## interstitial O atom in the subsurface layers of the Al/Co-terminated CoAl(110) slab, 10.3 O/nm² adlayer (7 per cell), weakest-bound atom placed in its most stable position at most 2.15 Å beneath the surface, all others adsorbed
RPBE on rescaled rev-vdW-DF2 geometries results
remark: the same calculation in rev-vdW-DF2 missed its lab check on pure metals; metastable, as a structure with another adatom moved lies lower; reference state: magnetic, but relaxed without spin
energy with respect to surface-adsorbed O: 1.44 eV

## interstitial O in the Ir(111) subsurface, least strongly bound atom of the O adlayer (10.3 nm⁻², 6 per cell), lowest-energy site at a depth of 2.15 to 4.3 Å, other adatoms remaining on the surface
rev-vdW-DF2 results
remark: this method missed its lab check on pure metals
energy with respect to surface-adsorbed O: 3.08 eV

## interstitial O in the Cu(111) subsurface, least strongly bound atom of the O adlayer (15.8 nm⁻², 8 per cell), lowest-energy site at a depth of 2.15 to 4.3 Å, other adatoms remaining on the surface
rev-vdW-DF2 results
remark: this method missed its lab check on pure metals; metastable, as a structure with a displaced host atom lies over 1 eV lower; reference state: magnetic, but relaxed without spin; reference state: metastable, as a structure with a displaced host atom lies over 1 eV lower
energy with respect to surface-adsorbed O: -1.64 eV

## subsurface interstitial O under the Ni-terminated δ-Ni2Si(100) surface, axes b < a < c, the most weakly bound atom of an adsorbed layer of 5.7 O atoms/nm² (3 per cell), with the others left on the surface, most stable site up to 2.15 Å deep
BEEF-vdW on rescaled rev-vdW-DF2 geometries results
remark: the same calculation in rev-vdW-DF2 missed its lab check on pure metals; reference state: metastable, as a structure with a displaced host atom lies lower
energy with respect to surface-adsorbed O: 1.28 eV